First-principles data

PBE run on monoclinic Al9 Ta2 Ti1 (C2/m, no. 12) finished: calculated VBM–CBM gap = 0.0 eV
HSE06@PBE run on chloromagnesite (magnesium chloride), freestanding sheet, 1-layer slab finished: calculated VBM–CBM gap = 7.4 eV [experiment: bulk MgCl2 (R-3m): band gap 9.2 eV]
GLLB-SC run on trigonal S1 Se2 Zn3 (P3m1, no. 156), (11-20)-oriented surface, film 8.0 angstroms in thickness finished: calculated VBM–CBM gap = 3.5 eV
r2SCAN run on Mg2SiO4 (Fd-3m) finished: calculated VBM–CBM gap = 5.8 eV [experiment: Mg2SiO4 (forsterite, olivine, Pnma): band gap 8.8 eV (approximate)]
HSE06@PBE run on monoclinic Cd2 Hg1 Mg2 Te5 (C2, no. 5) finished: calculated VBM–CBM gap = 1.7 eV
PBEsol run on rhombohedral Hg4 Se5 Zn1 (R3m, no. 160), (11-20)-oriented surface, film 8.7 angstroms in thickness finished: calculated VBM–CBM gap = 0.7 eV
HSE06@PBE run on trigonal Se1 Te1 Zn2 (P3m1, no. 156) finished: calculated VBM–CBM gap = 1.4 eV [experiment: ZnSe0.5Te0.5 (alloy, F-43m): band gap 2.12 eV]
LDA run on rhombohedral S1 Se1 Zn2 (R3m, no. 160), (11-20)-oriented surface, film 4.0 angstroms in thickness finished: calculated VBM–CBM gap = 3.0 eV
HSE06@PBE run on orthorhombic Al2 As1 P1 (Pmn2_1, no. 31) finished: calculated VBM–CBM gap = 2.0 eV
HSE06@PBE run on monoclinic Al1 As2 Ga1 (Cm, no. 8) finished: calculated VBM–CBM gap = 1.8 eV
HSE06 run on tetragonal In1 K1 Te2 (I4/mcm, no. 140), (101)-oriented surface, film 11.1 angstroms in thickness finished: calculated VBM–CBM gap = 2.0 eV
PBEsol run on rhombohedral Ag1 Ge2 In1 O6 (R-3, no. 148), (11-20)-oriented surface, film 10.4 angstroms in thickness finished: calculated VBM–CBM gap = 1.2 eV